DFT results

solid Ga(C4H10NO)(tBu)2 (C4H10NO has SMILES CNCCC[O-]), molecular crystal, space group Pbcn, 8 formula units per primitive cell; rev-vdW-DF2; average Ga–O bond length: 1.907 Å; average Ga–C bond length: 2.029 Å; average Ga–N bond length: 2.128 Å; shortest O···H contact between neighbouring molecules: 1.95 Å; shortest C···H contact between neighbouring molecules: 2.56 Å; closest intermolecular H···H contact: 2.04 Å